First-principles data

LDA run on LiInOTe in #25, Ga at the In position (Ga(In)), 1 out of 8 finished: substitution energy = -0.52 eV
rev-vdW-DF2 run on MgCl2 in #51, 2D sheet, 2 layers thick finished: CBM depth below vacuum = 3.34 eV